Calculated properties

Rb2BaTa2O7 in I4/mmm
functional: DFT (r2SCAN)
volume: 15.4 Å³ per atom

defect chalcopyrite zinc aluminum telluride
functional: HSE06+D3
formation energy: -0.53 eV per atom